First-principles data

Crystal  System  Method  Remark  Result
the reaction Co(iPr-amd)* → Co(CH3CH(CH3)NC(CH2)NCH(CH3)CH3)* + H* on Si-terminated CoSi2(111)  iPr-amd: N,N'-diisopropylacetamidinate  RPBE//rev-vdW-DF2  this method puts whole depositions too far uphill  reaction energy (each species adsorbed separately) 1.31 eV
Nb(110) with a terrace Cl coverage of 0.8 nm⁻²  etch step *NbO + *Cl → NbOCl(g) (the Nb is an adatom, and takes Cl from the terrace), simulation cell with a 1.23 nm² cross-section parallel to the surface  rev-vdW-DF2//r2SCAN+rVV10  not checked against measurements; its electronic state is in doubt; the open-shell product is less sure  reaction energy (to the separated products) 5.57 eV
clean Mo(110) surface  reaction Mo(MeCp)(CO)2(NO) → O* + C8H7MoNO2* (Mo(MeCp)(CO)2(NO) = dicarbonyl(methylcyclopentadienyl)(nitrosyl)molybdenum) at a full inhibitor layer of (dimethylamino)trimethylsilane (bound by SiMe3(NMe2) → SiC5H14N* + ½ H2; 2.0 per nm²), cell footprint 1.54 nm²  optB88-vdW//r2SCAN+rVV10  not checked against measurements; the inhibitors move aside, over an unknown barrier  reaction energy (from the separated reactants to the adsorbed products) -6.44 eV
elementary step Rh(CH2CHCH2)(CO)2* → Rh(CH2CHCH)(CO)2* + H* on the Si-terminated (011) surface of MnP-type RhSi (axes b < a < c)  -  rev-vdW-DF2  this method puts whole depositions too far uphill  reaction energy (each species adsorbed separately) -0.01 eV
surface reaction Al(CH2CHCH2)Cl2_ads → Al(CH2CHCH2)Cl_ads + Cl_ads on CoAl(110), Al/Co termination  -  optB88-vdW//rev-vdW-DF2  this method puts whole depositions too far uphill  reaction energy (each species adsorbed separately) -0.10 eV
amorphous SiO2 with 4.1 OH/nm²  reaction O-H* + SiMe2(C2H4CF3)(NMe2) → O-SiMe2(C2H4CF3)* + HNMe2 (SiMe2(C2H4CF3)(NMe2) = (dimethylamino)dimethyl(3,3,3-trifluoropropyl)silane), cell footprint 1.45 nm²  ωB97M-V//r2SCAN+rVV10  not checked against measurements; one patch of a glass that a learned potential made; the slab has a lower form  reaction energy (from the separated reactants to the adsorbed products) -1.65 eV; reaction energy (from the separated reactants to the separated products) -1.16 eV; desorption energy of the gaseous product 0.48 eV
clean AlN(10-10)  reaction Sc (adatom) + Al (top layer) → Sc (top layer) + Al (adatom) (an adatom's exchange into the top layer), 1.23 nm² cell  rev-vdW-DF2//r2SCAN+rVV10  not checked against measurements  reaction energy -0.34 eV; reaction energy (to the product, at the best site found) -0.44 eV
SiBr2Cl2(a) → SiBr2Cl(a) + Cl(a) on the Si-terminated (112) face of the tetragonal polymorph of MoSi2  -  optB88-vdW//rev-vdW-DF2  not checked against measurements  reaction energy (each species adsorbed separately) -1.52 eV
cleavage of nitrogen from surface-bound CH3C(CH2)N, with CH3CCH2 and N both staying adsorbed, on θ-CuAl2(001) terminated by aluminum  -  r2SCAN+rVV10//rev-vdW-DF2  not checked against measurements  reaction energy (each species adsorbed separately) -0.37 eV
SiCl3(ads) → SiCl2(ads) + Cl(ads) on NiSi(010) (Ni/Si termination, b < a < c)  -  RPBE//rev-vdW-DF2  not checked against measurements  reaction energy (each species adsorbed separately) -0.67 eV
the reaction Si(CH3)3(OC(CH3)(CHC(CH3)(O)))* → acac* + Si(CH3)3* on Ir(111)  acac: acetylacetonate  RPBE//rev-vdW-DF2  not checked against measurements  reaction energy (each species adsorbed separately) -0.09 eV
cyclo[CH(SiCl3)CHCHCHCH]* → cyclo[CH(SiCl2)CHCHCHCH]* + Cl* on the Sc/Si-terminated ScSi(010) surface (axes c < a < b)  -  RPBE//rev-vdW-DF2  not checked against measurements; the program warned about an electronic state  reaction energy (each species adsorbed separately) -2.48 eV
Ge(100)-2×1 with the dangling bond of every dimer atom saturated by one H  etch step (*Ge)GeH3 + H(g) → *Ge• + GeH4(g) (H• breaking the last Ge-Ge back bond; once the site has reacted with 2 H2), computational cell spanning 1.28 nm² in the surface plane  RPBE//r2SCAN+rVV10  not checked against measurements; may include the relief of strain in an etched pit  reaction energy (from the separated reactants to the separated products) -2.06 eV; reaction energy (from the separated reactants to the adsorbed products, before desorption) -1.89 eV; desorption energy of the gaseous product -0.17 eV
clean Pt(111) surface  reaction MoCl5 → MoCl4* + Cl* at a full inhibitor layer of 3-hexyne (bound by hexyne → C6H9* + ½ H2; 3.0 per nm²), less one molecule per cell,, cell footprint 1.67 nm²  r2SCAN+rVV10  not checked against measurements  reaction energy (from the separated reactants to the adsorbed products) -1.84 eV
the reaction WCl2* + H* → WCl* + HCl* on W(110)  -  RPBE//rev-vdW-DF2  this method puts whole depositions too far uphill  reaction energy (each species adsorbed separately) 2.08 eV
the reaction CH3CH2CH2C* → CH2CH2CH2C* + H* on Ru(0001)  -  r2SCAN+rVV10//rev-vdW-DF2  not checked against measurements  reaction energy (each species adsorbed separately) -0.43 eV